First-principles data

When MgCN2 in R-3m (+1.5% biaxial strain in the (0001) plane) is calculated with HSE, the strain normal to the (0001) plane is -0.449 %.

We ran r²SCAN on CdHgSeTe in R3m (+3% biaxial strain in the (0001) plane) and found that its strain normal to the (0001) plane is -2.490 %.

We ran rVV10 on Ge5SnS5Te in P3m1 (-3.6% biaxial strain in the (0001) plane) and found that its strain normal to the (0001) plane is 5.595 %.

We ran r²SCAN+rVV10 on SnCdTe2 in P3m1 (-1.5% biaxial strain in the (0001) plane) and found that its strain normal to the (0001) plane is 1.419 %.

When K3Ta2BiO9 in P-3m1 (+1.5% biaxial strain in the (0001) plane) is calculated with HSE, the strain normal to the (0001) plane is -1.097 %.

We ran r²SCAN on MgRh5 in R32 (+1.2% biaxial strain in the (0001) plane) and found that its strain normal to the (0001) plane is -0.904 %.

When VSnS2Se2 in P-3m1 (+2% biaxial strain in the (0001) plane) is calculated with rVV10, the strain normal to the (0001) plane is -2.349 %.

When NbAgCo3Ni in R3m (-0.75% biaxial strain in the (0001) plane) is calculated with r²SCAN, the strain normal to the (0001) plane is 0.533 %.

When 6H-SiC in P63mc (+2.4% biaxial strain in the (0001) plane) is calculated with r²SCAN, the strain normal to the (0001) plane is -0.392 %.

We ran r²SCAN on Na2TaBiO6 in R3 (+1.6% biaxial strain in the (0001) plane) and found that its strain normal to the (0001) plane is -1.321 %.

When CoNi3 in R-3m (+1.6% biaxial strain in the (0001) plane) is calculated with r²SCAN, the strain normal to the (0001) plane is -0.868 %.

When Ga5Al2P3Sb4 in R3m (+1.5% biaxial strain in the (0001) plane) is calculated with r²SCAN, the strain normal to the (0001) plane is -0.662 %.